First-principles data

When Ti<sub>3</sub>Fe<sub>2</sub>Al in #123 is calculated with PBEsol, the density of states within about 0.4 eV of the Fermi level is 0.784 states/eV per atom.